| crystal | symmetry | system | theory | electronic density of states near the Fermi level (within about 0.4 eV) [states/eV per atom] |
|---|---|---|---|---|
| WMo₈Pt₃ | P2/m | - | SG4 | 0.852 |
| Mo₂Ga₂C | P6₃/mmc | - | r2SCAN+D3(BJ)-ATM | 0.395 |
| A15 Cr₃Ge | - | magnesium substituting for germanium, 1 of 8 replaced | r2SCAN meta-GGA | 0.702 |
| Hf₃Zr₅N₈ | P3m1 | tantalum substituting for zirconium (site 2 of 5), with 20% tantalum | HSE06 hybrid DFT | 0.200 |
| TiTaCo₂Al₄ | P4mm | hafnium substituting for tantalum, 1 of 4 replaced | r2SCAN meta-GGA | 0.634 |
| Sc₂MoGa₅ | I4mm | zirconium substituting for scandium, 1 of 8 replaced | r2SCAN meta-GGA | 0.400 |
| Mg3Y3CuZnGa | P3 | neutral Mg vacancy, 27-atom cell | HSE06 hybrid DFT | 0.597 |
| Zr₂PdNiGe₄ | Pm | antimony substituting for germanium (next to 3 Ge, 2 Ni, 2 Pd and 2 Zr), 1 of 16 replaced | HSE06 hybrid DFT | 0.305 |